With TASK, we obtain for Ir4Sb4TeS3 (space group R3) a directional harmonic mean hole mass ⟨1/m_h*⟩⁻¹ of 0.434 m_e. Calculations on substitutional phosphorus on the sulfur site (PS) (site 6 of 8) in Sn3TiS8 (space group P3m1) (1 in every 24 substituted) with DD-r2SCANH yield a calculated occupied-unoccupied gap of 0.000 eV. With r2SCAN+SOC, we obtain for a neutral magnesium monovacancy (VMg) in ordered Mg0.5Hg0.5Te (space group P-4m2) (32-atom host supercell, chemical potentials taken from the elemental phases) (remark: doubtful) an energy of formation of 3.37 eV. Calculations on Zn substituting for Ca in CaCu2O3 (space group Pmmn) (1 in 8) with r2SCAN meta-GGA yield a mean density of states in a window of roughly ±0.4 eV centred on E_F of 0.275 states/eV per atom. Calculations on Sr4Pd4Au4As4BiSb3 (space group I4mm) with v2-sregTM yield a calculated E_g of 0.00 eV. Calculations on substitutional copper on the zinc site (CuZn) (6-fold site) in TiZn2O4 (space group P4322) (1 in every 8 substituted) with r2SCAN+D3(BJ) (remark: doubtful: it includes the strain energy of another functional's geometry) yield a substitution energy of 2.03 eV. Calculations on a (010)-oriented Co5MoTi6 surface (space group Cmmm) (12.5 Å slab) with SG4 (remark: doubtful: it includes the strain energy of another functional's geometry) yield a surface formation energy of 2.25 J/m^2. With HISS, we obtain for Zn3Fe2V (space group P4/mmm) (remark: doubtful: the cell isn't fully relaxed) a net magnetization of 1.18 Bohr magnetons per atom. With r2SCAN meta-GGA, we obtain for a (11-20)-oriented Rh4TiMg3 surface (space group R-3m) (4.3 Å slab) a mean density of states in a window of roughly ±0.2 eV centred on E_F of 0.690 states/eV per atom. With MACE-MPA-0 (machine-learned potential), we obtain for the (100) surface of Sc5AsSe5 (space group C2/m) (17.1 Å film) a surface formation energy of 1.06 J/m^2. With r2SCAN meta-GGA, we obtain for Al2Ag3Cu3Ni2 (space group Pm) a mean separation ⟨d⟩ between copper and its 12 closest neighbors of 2.709 Å and a mean separation ⟨d⟩ between silver and its 12 closest neighbors of 2.739 Å. Calculations on tau-AlMn with v2-sregTM yield a mean density of states in a window of roughly ±0.4 eV centred on E_F of 0.551 states/eV per atom, a degree of spin polarisation around E_F of -37.72 % and a maximum spin magnetic moment on a single atom of 2.486 μ_B. Experiment gives AlMn (τ, P4/mmm) an ordered moment of 1.94 μB (for Mn). Calculations on Ni8Cu (space group I4/mmm) with SOGGA (remark: doubtful: it includes the strain energy of another functional's geometry) yield a formation energy per atom of 0.03 eV per atom. Calculations on a neutral Zn vacancy (site 4 of 5) in Mg3Zn5O8 (space group R3m) (48-atom cell) with WC (remark: doubtful: the moment doesn't fit the electron count, so bands are partly filled on this k-mesh) yield a cell spin magnetic moment of 1.831 μ_B and a maximum spin magnetic moment on a single atom of 0.388 μ_B. With PET-MAD-S 1.6 (machine-learned potential), we obtain for Ta5ZrC6 (space group Cmmm) a volume of 11.4 Å3/atom. With GGA-PBEsol, we obtain for a (001)-oriented PtZrGe surface (space group Pnma) (7.7 Å slab) a mean density of states in a window of roughly ±0.2 eV centred on E_F of 0.723 states/eV per atom. Calculations on neutral antisite vanadium on the molybdenum sublattice (site 2 of 3) in Mo5V3N8 (space group P-3m1) (32-atom host supercell, chemical potentials taken from the elemental phases) with GGA-PBEsol yield an energy of formation of -1.27 eV. Calculations on Sc6Se2Te3S (space group C2) with r2SCAN meta-GGA yield a density of 5.125 g cm⁻³, a nearest-neighbor distance averaged over all atoms of 2.625 Å, a lattice parameter a of 6.968 Å, a b of 11.99 Å, a unit-cell edge length c of 6.922 Å and a ∠(a, c) of the conventional cell of 109.2 degrees. With HSE06 hybrid DFT, we obtain for a (11-20)-oriented ZnPd4Sc2Y surface (space group R-3m) (9.1 Å slab) a work function φ of 3.52 eV. Calculations on substitutional germanium on the aluminum site (GeAl) in AlNaRb2H6 (space group Fm-3m) (1 in every 4 substituted) with r2SCAN+rVV10 (remark: doubtful) yield a cell spin magnetic moment of 0.481 μ_B and a maximum spin magnetic moment on a single atom of 0.054 μ_B. With GGA-PBEsol, we obtain for the (010) surface of Cr2O3 (space group Immm) (7.7 Å film) (remark: not the ground state) a maximum spin magnetic moment on a single atom of 2.884 μ_B. With TASK, we obtain for a (010)-oriented LuO2 surface (space group C2/m) (3.6 Å slab) an ionization potential of 4.63 eV. Calculations on the (11-20) surface of Mn2Fe4Co (space group R3m) (6.1 Å film) with GGA-PBEsol (remark: doubtful) yield a surface formation energy of 3.19 J/m^2. Calculations on a (101)-oriented PdRh2La2 surface (space group P4/mbm) (12.0 Å slab) with r2SCAN meta-GGA yield a calculated E_g of 0.00 eV. Calculations on a neutral copper monovacancy (VCu) in CuH3NCl (space group I213) (48-atom host supercell, chemical potentials taken from the elemental phases) with GGA-PBEsol yield an energy of formation of 1.26 eV. Calculations on substitutional zinc on the tin site (ZnSn) (site 2 of 3) in Sn3GaLa4 (space group Pmm2) (1 in every 12 substituted) with r2SCAN+SOC yield a mean density of states in a window of roughly ±0.4 eV centred on E_F of 0.835 states/eV per atom. Calculations on neutral antisite cadmium on the mercury sublattice (CdHg) (site 2 of 3) in ordered Cd0.4Hg0.6S0.2Te0.8 (space group Cm) (supercell size: 30 atoms) with r2SCAN meta-GGA yield an average outward displacement of the defect's nearest neighbors of -0.006 Å and a maximum change in position of a host atom of 0.011 Å. With GGA-PBEsol, we obtain for a (001)-oriented MnCa2N3 surface (space group P-1) (17.3 Å slab) a mean density of states in a window of roughly ±0.2 eV centred on E_F of 0.359 states/eV per atom, a degree of spin polarisation around E_F of 28.88 % and a maximum spin magnetic moment on a single atom of 0.697 μ_B. With SCAN+rVV10, we obtain for a (010)-oriented Pb3TeO4I2 surface (space group Amm2) (11.4 Å slab) an EA of 4.31 eV. With r2SCAN meta-GGA, we obtain for In9Au3Sr2Ba (space group Fmm2) a volume of 26.9 Å3/atom. Calculations on a (001)-oriented alpha-TeVO4 surface (6.0 Å slab) with r2SCAN meta-GGA yield a net magnetization of 0.17 Bohr magnetons per atom. With MACE-MPA-0 (machine-learned potential), we obtain for CuScMg2 (space group P4mm) a formation energy per atom of -0.12 eV per atom.